Computed values

When tin (Sn) (space group R-3, rhombohedral) is calculated with MACE-MPA-0 (machine-learned potential) (remark: doubtful: this method may have relaxed the cell to another structure than the given one), the energy difference ΔE relative to the diamond-type (A4) structure is 30.02 meV/atom.